At the PET-OMat-S (machine-learned potential) level, Nb5Mn [P4/mmm, #123] shows a V/N of 17.1 Å³/atom.

At the DFT-PBEsol level, LaPtGa2 [Cmmm] (-1.5% biaxial strain in the (010) plane) shows a V/N of 20.3 Å³/atom.

At the hybrid DFT (HSE06) level, Ti2NbSb [Ama2, #40] shows an electronic DOS in a window of about ±0.2 eV centered on the Fermi energy of 0.863 states/eV per atom.

According to DFT (r2SCAN), Ca3FeNb2O9 [P-3m1, #164] has a formation energy of -2.86 eV per atom.

At the PET-MAD-S 1.6 (machine-learned potential) level, L12 TiAl3 (uniaxially strained by -2% along [110]) (remark: without LO-TO splitting) shows a top zone-centre optical mode of 380 cm^-1.

At the r2SCAN+rVV10 level, Si2H2Cl4 [P21/c, #14] (external pressure of 6 GPa) shows a V/N of 17.2 Å³/atom.

According to SOGGA11, Hg4SSeTe2 [C2, #5] (remark: doubtful: it includes the strain energy of another functional's geometry) has an energy relative to the I-42m ordering of -5.825 meV atom⁻¹.

At the LDA+U level, Na2TiF6 [P-31m, #162] shows a computed Eg^dir of 5.375 eV.

According to DFT-PBEsol, Li4Tl2Al2Se3S5 [P1, #1] has a V/N of 22.7 Å³/atom.

At the GAM level, BiSe2 [P-1] (remark: doubtful) shows a conduction-band effective mass of 0.16 m_0.

At the DFT (r2SCAN) level, Sr4Hf3O10 [I4/mmm] (-1% biaxial strain in the (110) plane) shows a conduction-band effective mass of 0.50 m_0.

According to DFT (r2SCAN), NaAgI6 [P-1, #2] has a formation energy of -0.57 eV per atom.